DFT-PBEsol gives Mg$_{2}$HgSn intermetallic (Fm$\bar{3}$m) a bulk modulus of 50 GPa.